Calculated properties

At the rev-vdW-DF2 level, SiF3N(CH3)2 adsorbed on Si-terminated TaSi2(10-12) (remark: this method missed its lab check) shows an adsorbate binding energy (negative = attractive) of -0.58 eV and a ΔE_form against gas-phase CH4, NH3, SiH4, HF and H2 of -3.15 eV. According to binary-encounter-Bethe (BEB) theory on Hartree-Fock orbitals with an ωB97M-V threshold, gaseous Mo(PF3)2 (name: bis(trifluorophosphine)molybdenum) (remark: not checked against measurements; Hartree-Fock's electronic state may differ from DFT's; a ground state's spin is unsure) has an ionization rate constant Kiz for Maxwellian electrons at Te = 2 eV of 7e-16 m³/s, an ionization rate constant Kiz for Maxwellian electrons at Te = 3 eV of 4.1e-15 m³/s, an ionization rate constant Kiz for Maxwellian electrons at Te = 5 eV of 2.1e-14 m³/s and an ionization rate constant Kiz for Maxwellian electrons at Te = 10 eV of 9.9e-14 m³/s.